Computed values

At the DFT (r2SCAN) level, B4NP2As (P3m1) (at 10 GPa) shows a relative change in volume ΔV/V_0 of -4.983 %.